the reaction PF2* → PF* + F* on Mo(110) | r²SCAN+rVV10//rev-vdW-DF2 (remark: not checked against measurements) | ΔE of reaction with adsorbates at infinite separation -1.41 eV